MACE-MPA-0+D3(BJ) (machine-learned potential) predicts that KScSTe in R3m (-1.5% uniaxial strain along [11-20]) has a volume of 26.3 Å3/atom.